Calculated properties

Calculations on TbDyCu2O4 in P-3m1 with r²SCAN yield a m_e* (∥ ab) of 0.74 m_0 and an electron m* (∥ c) of 0.87 m_0.

Calculations on CaCO3 in P21 with r²SCAN yield an electron effective mass at 2° from c* of 1.4 m_0, an electron mass parallel to the b-axis of 2.0 m_0 and a conduction-band effective mass at 2° from the a axis of 2.1 m_0.